DFT results

crystal, space group, system, functional, remark, result
tetragonal Ba3ZnON2, No. 123, "S replacing N (SN), Δμ at the growth limit of lowest defect ΔH_f", r²SCAN with HSE06 band edges, further charges may be stable, E_form at the VBM (q = +1) 0.61 eV; E_form at the VBM (q = 0) 1.90 eV
tetragonal Y2MnIr4Si3 (yttrium manganese iridium silicide), No. 115, -, r²SCAN + spin-orbit coupling, -, magnetic anisotropy constant K 0.54 MJ/m³; magnetocrystalline anisotropy (MCA) 0.57 meV per magnetic atom
hexagonal Sc4AuC3 (scandium gold carbide), No. 194, Mössbauer hyperfine parameters of 197Au, DFT (r2SCAN), -, Mössbauer quadrupole splitting of gold 1.92 mm/s; V_zz at the Au nucleus 18.1 ×10²¹ V/m²; Au quadrupolar asymmetry parameter η_Q 0.00
tetragonal Cs2SbCl6, No. 141, -, r²SCAN+rVV10, -, elastic anisotropy index Aᵁ 0.41
rhombohedral Ba2NiIrGa6 intermetallic, No. 166, Mössbauer hyperfine parameters of 193Ir, DFT (r2SCAN), -, Mössbauer quadrupole splitting of iridium 0.32 mm/s; V_zz at the Ir nucleus 2.08 ×10²¹ V/m²; Ir quadrupolar asymmetry parameter η_Q 0.00
MnTeS2, P2/m, -, r²SCAN+rVV10, -, total magnetic moment per atom 0.7 μ_B/atom
CdBeTe2, Pmn21, -, r²SCAN+rVV10 and r²SCAN, -, polaron mass for holes 0.61 m₀
monoclinic Cu2HgSiSeS3, No. 8, -, DFT (r2SCAN), -, u_rms(Cu) along a at 298 K 0.126 Å; root mean square displacement (RMSD) of Cu along the crystallographic b axis at 298 K 0.132 Å; rms displacement of Cu along c at 298 K 0.130 Å; u_rms(Hg) along a at 298 K 0.128 Å; root mean square displacement (RMSD) of Hg along the crystallographic b axis at 298 K 0.147 Å; rms displacement of Hg along c at 298 K 0.142 Å
F-43m HfPdSn(100)/P4/nmm PbClF(001), -, -, r²SCAN+rVV10 with HSE06 band edges, this method missed its lab check, conduction band offset of HfPdSn with respect to PbClF -0.57 eV
monoclinic SrGaTaO5 (strontium gallium tantalum oxide), No. 15, W replacing Ta (WTa), r²SCAN with HSE06 band edges, -, zero-phonon energy for hole capture at a centre of charge 0 3.97 eV; lattice relaxation energy for hole capture by the 0 charge state 1.01 eV; avg. phonon energy (h⁺ capture at q = 0) 90 meV; lower limit on the Huang–Rhys factor for hole capture by a center of charge 0 11.2; classical hole capture barrier (q = 0) 2.18 eV; PL peak position for radiative hole capture by the 0 charge state 2.96 eV
orthorhombic NaHgAuS2 (sodium mercury gold sulfide), No. 49, -, r²SCAN+rVV10, -, Hg NQCC (absolute value) 120 MHz; highest NQR transition frequency for Hg 62.4 MHz; V_zz at the Au nucleus -61.3 ×10²¹ V/m²; Au quadrupolar asymmetry parameter η_Q 0.06; Au NQCC (absolute value) 811 MHz; highest NQR transition frequency for Au 406 MHz
monoclinic indium niobate, No. 12, "O vacancy (VO), Wyckoff site 4i, x = 0.13, y = 0, z = 0.99", DD-RSH-CAM, -, (1−/2−) charge transition level above the VBM 5.37 eV; (1−/2−) charge transition level below the CBM 1.13 eV